Simulation summary

Calculations on a free-standing (001) film of 6 cation layers cut from θ (C2/m) Al2O3 (indexed on a 11.8 × 2.9 × 5.6 Å cell, bare) with r2SCAN+rVV10 (remark: not checked against measurements) yield a mean bond length of O bound to 4 cations (at the surface) of 1.98 Å and a mean Bader charge of O bound to 4 cations (at the surface) of -1.68 e.